First-principles data

crystal  space group  case  functional  remark  result
monoclinic Nb4TaHfB8  C2/m  +0.75% biaxial strain in the (001) plane  DFT-r2SCAN  -  cell volume per atom 11 Å^3/atom
monoclinic Mn6S4SeTe  Cm  +1% uniaxial strain along [001]  DFT-HSE06  not the ground state  unit-cell parameter a 21.49 angstrom; b 4.116 angstrom; c lattice constant 7.225 angstrom; mass density 3.672 g cm⁻³; mean nearest-neighbor separation 2.493 angstrom; shortest Se–X distance (X in the first shell) 2.579 angstrom
MgTi3C  Pm-3m  on the lattice of MgZr3C  DFT-HSE06  -  computed band-gap energy 0.0 eV
tetragonal ZnMn6SiN2  P4/mmm  -  DFT-PBEsol  -  cell volume per atom 10 Å^3/atom
trigonal In6N4PAs  P3m1  at 4 GPa  DFT-r2SCAN  -  cell volume per atom 18 Å^3/atom
orthorhombic Cu3AsTe4  Pmn2_1  -1.5% biaxial strain in the (001) plane  DFT-PBEsol  -  cell volume per atom 25 Å^3/atom
rhombohedral HfSc2SrO6  R-3  -  DFT-r2SCAN  doubtful  average electron effective mass 1.54 m₀
tetragonal ordered In0.2Sc0.8N  I4/m  +1.5% biaxial strain in the (001) plane  PET-OMat-S (machine-learned potential)  -  strain energy Es 5.721 meV per atom; mean biaxial stress (tension positive) 4.990 GPa